{"compound": "triclinic Cs2Li2B2P4O15", "space_group": "P-1", "method": "r²SCAN", "hole mass m_h at 10° off the b-axis [m0]": 19, "hole eff. mass (14° from a) [m0]": 23}
{"compound": "Na2Sc2ZrS6", "space_group": "C2/m", "method": "r²SCAN", "m*_h,b [m0]": 0.47, "a-axis hole mass m_h,a [m0]": 0.47, "hole effective mass perpendicular to the ab plane [m0]": 13}
{"compound": "rhombohedral Sr3GaN3", "space_group": "R3m", "method": "r²SCAN", "hole effective mass m_h* in the (001) plane [m0]": 5.8, "effective hole mass along the crystallographic c axis [m0]": 5.0}
{"compound": "HoLu2N3", "space_group": "P-3m1", "method": "r²SCAN", "hole effective mass m_h* in the (001) plane [m0]": 0.46, "effective hole mass along the crystallographic c axis [m0]": 0.47}